[r2SCAN] CsSc4SnO2Te2 [Amm2]: density = 4.68 g/cm³, energy above competing phases = 123 meV/atom, cohesive energy = 4.97 eV/atom, states at Fermi level = 0.29 per eV per atom
[r2SCAN+rVV10] tin(IV) pyrophosphate (SnP2O7) [P63/m, no. 176]: density = 3.59 g/cm³, energy above competing phases = 7 meV/atom, cohesive energy = 5.29 eV/atom
[r2SCAN] AuVO3 [Pnma, no. 62]: density = 4.86 g/cm³, energy above competing phases = 94 meV/atom, cohesive energy = 4.99 eV/atom
[r2SCAN+rVV10] Ca4LaCu4O8Cl2 [I4/mmm]: density = 4.89 g/cm³, energy above competing phases = 46 meV/atom, cohesive energy = 5.16 eV/atom, states at Fermi level = 0.11 per eV per atom